{"compound": "L12 AuAg3", "space_group": "Pm-3m", "method": "revPBE+D3(BJ)", "atomic volume [Å³ per atom]": 16.4}
{"compound": "Mg2SO", "space_group": "P4/mmm", "system": "-1% (001) biaxial strain", "method": "BLYP", "atomic volume [Å³ per atom]": 14.5}
{"compound": "ZrCr3N4", "space_group": "Cmmm", "method": "DFT (PBE)", "atomic volume [Å³ per atom]": 9.9}
{"compound": "MgZnGa", "space_group": "I-4m2", "method": "PET-MAD-S 1.6 (machine-learned potential)", "atomic volume [Å³ per atom]": 21.0}